formula; symmetry; system; theory; remark; k_stretch(Co–C) for the 3 nearest C neighbouring Co or its starting site [eV/Å²]; k_stretch(Co–Si) for the 3 nearest Si neighbouring Co or its starting site [eV/Å²]; Co–Si stretching force constant for the 4th to 6th nearest Si among the neighbors of Co and of its initial site [eV/Å²]; Co–Si stretching force constant for the 7th nearest Si among the neighbors of Co and of its initial site [eV/Å²]
3C-SiC; F-43m; Co on C's site, charge +1, Co relaxed off the site, like an interstitial beside a vacancy; PBEsol; "from a small supercell, whose images affect the defect strongly; rough, as a distortion around the defect is nearly unstable"; 5.1; 10.6; 1.6; -2.7